Calculated properties

At the r²SCAN+D3(BJ)-ATM level, Sb_{S} (site 1 of 2) in orthorhombic strontium gallium sulfide (Cccm) (sublattice concentration 1/32) shows a net spin magnetisation per cell of 1 μB and a largest on-site spin moment of 0.333 μB.